First-principles data

gaseous MoH2Cl⁺, quintet, rearranged, cation of: chlorodihydridomolybdenum by ωB97X-D3(BJ) -> d_min(Mo–H) 2.026 Å, Mo–Cl interatomic distance 2.206 Å
gaseous MoH3⁻, quintet, anion of: molybdenum trihydride by ωB97X-D3(BJ) -> shortest centre–ligand Mo–H bond distance 1.783 Å, longest center-to-ligand Mo–H distance 1.907 Å, θ_min(H–Mo–H) 88 deg, maximum H–Mo–H valence angle 136 deg
gaseous MoH2⁺, sextet, rearranged, cation of: molybdenum dihydride by ωB97X-D3(BJ) -> d_min(Mo–H) 2.133 Å, θ(H–Mo–H) 21 deg
gaseous MoH6⁺, doublet, rearranged, cation of: molybdenum hexahydride by ωB97X-D3(BJ) -> d_min(Mo–H) 1.755 Å
gaseous MoH2Cl4⁻, doublet, rearranged, anion of: tetrachlorodihydridomolybdenum by ωB97X-D3(BJ) -> d_min(Mo–H) 1.827 Å, d_min(Mo–Cl) 2.312 Å